First-principles data

Task: estimate the DFT (r2SCAN) result for β-silicon carbide (+5.4% shear deformation between [001] and [110]).
Answer: harmonic mean of the directional hole effective masses 0.490 m0
Experiment gives unstrained SiC (3C, F-43m) a hole mass of 0.45 m_e.

Q: What does DFT (PBEsol) give for wurtzite zinc oxide (#186) (at 4 GPa)?
A: The harmonic mean of the directional hole effective masses is 0.426 m0, the polycrystalline shear modulus in the Voigt-Reuss-Hill approximation is 36.02 GPa, the VRH Young's modulus is 100.7 GPa, the elastic constant C11 is 215.4 GPa and the elastic constant C12 is 146.5 GPa.
In experiments on ZnO (P63mc) at ambient pressure, the Young's modulus is 125 GPa (ceramic, approximate, extrapolated to zero porosity, ultrasonic velocity) and the C12 is 121.1 GPa (single crystal). In experiments on ZnO (wurtzite, P63mc) at ambient pressure, the hole mass is 0.59 m_e, the shear modulus is 46.3 GPa (single crystal, 298 K, Hill average from single-crystal constants, ultrasonic pulse) and the C11 is 207 GPa (298 K).

Task: estimate the PW91 result for ZrSiC2 (#156).
Answer: harmonic mean of the directional hole effective masses 0.384 m0

Q: What does PBE+D3(BJ) give for zinc silicon nitride (#156) (+2% biaxial strain parallel to (0001))?
A: The harmonic mean of the directional hole effective masses is 0.656 m0, the strain energy is 9.999 meV atom⁻¹ and the average in-plane stress (tensile positive) is 7.358 GPa.

Task: estimate the DFT (PBEsol) result for ordered GaAs0.75P0.25 (#215).
Answer: harmonic mean of the directional hole effective masses 0.106 m0, polycrystalline shear modulus in the Voigt-Reuss-Hill approximation 45.53 GPa, VRH Young's modulus 113.1 GPa, highest zone-center phonon frequency of the computed cell 336.5 cm^-1, E_mix (ref. GaAs and GaP, both F-43m) 6.051 meV atom⁻¹ and Voigt-Reuss-Hill Poisson ratio ν_VRH 0.242

Task: estimate the GLLB-SC result for ordered Sc0.5Al0.5N (#115) ((100) in-plane biaxial strain of +1.5%, no out-of-plane cell relaxation).
Answer: harmonic mean of the directional hole effective masses 2.464 m0

Task: estimate the GLLB-SC result for ordered Ga0.25Al0.75As (#115).
Answer: harmonic mean of the directional hole effective masses 0.245 m0

Task: estimate the DFT (PBEsol) result for ordered Sn0.5Si0.5O2 (#82) ([001] axis strained uniaxially by -2.4%) (remark: doubtful).
Answer: harmonic mean of the directional hole effective masses 4.300 m0

Task: estimate the DFT (PBEsol) result for wurtzite CdSe (P63mc) (-2% biaxial strain in the (0001) plane).
Answer: harmonic mean of the directional hole effective masses 0.147 m0, strain energy 6.151 meV atom⁻¹ and average in-plane stress (tensile positive) -1.717 GPa
As measured, unstrained CdSe (P63mc) has a hole mass of 0.6 m_e (density-of-states).

Task: estimate the DFT (PBEsol) result for GaBPSb (#156) (+3% biaxial strain parallel to (0001)).
Answer: harmonic mean of the directional hole effective masses 0.210 m0, strain energy 23.25 meV atom⁻¹ and average in-plane stress (tensile positive) 6.173 GPa

Q: What does DFT-LDA give for InBN2 (#115)?
A: The harmonic mean of the directional hole effective masses is 0.340 m0.

Q: What does AM05 give for rhombohedral lithium niobate (#161) (at 8 GPa) (remark: doubtful)?
A: The harmonic mean of the directional hole effective masses is 1.681 m0.